Simulation summary

r²SCAN+U+rVV10 predicts that Ag2Br8MoTl [P-1, triclinic] has an electron effective mass of 1.90 m0.
r²SCAN+rVV10 gives C8H8O4F2 [P-1, triclinic] an electron effective mass of 2.20 m0.
r²SCAN+U+rVV10 predicts that Br9Mn2SnTl3 [P-3m1, trigonal] has an electron effective mass of 0.36 m0.
r2SCAN predicts that AuK3Sn4 [Pmmn, orthorhombic] has an electron effective mass of 0.36 m0.
r2SCAN gives chromium dinitride [P-6m2, hexagonal] an electron effective mass of 1.20 m0.
r2SCAN predicts that Al4B6Ba3FK3Li2O20 [P-62c, hexagonal] has an electron effective mass of 0.53 m0.
r²SCAN+rVV10 predicts that tin disulfide [R-3m, rhombohedral] has an electron effective mass of 0.52 m0.
r²SCAN+rVV10 predicts that AlCl3NS [P2_1/c, monoclinic] has an electron effective mass of 16.00 m0.
r2SCAN predicts that Mg4NaO12V3 [I-42d, tetragonal] has an electron effective mass of 12.00 m0.
r2SCAN predicts that sodium triniobate [Ibam, orthorhombic] has an electron effective mass of 1.70 m0.
r2SCAN predicts that GaNaS3 [P2_1, monoclinic] has an electron effective mass of 0.58 m0.
r²SCAN+U predicts that Ca3Ni3O8Pd [R-3m, rhombohedral] has an electron effective mass of 1.00 m0.
r²SCAN+rVV10 gives lanthanum sesquisulfide [R-3c, rhombohedral] an electron effective mass of 1.60 m0.
r²SCAN+rVV10 gives Br3CaIn [Cmcm, orthorhombic] an electron effective mass of 0.52 m0.
r2SCAN gives LiTi(CO3)(PO4) [P21] an electron effective mass of 7.50 m0.
r²SCAN+rVV10 gives BeHP [C2/m, monoclinic] an electron effective mass of 0.53 m0.